Computed values

Crystal, Symmetry, Case, Theory, Valence band maximum below the vacuum level [eV]
Rb2PdTe2, Immm, (110) surface, r2SCAN+rVV10, 3.52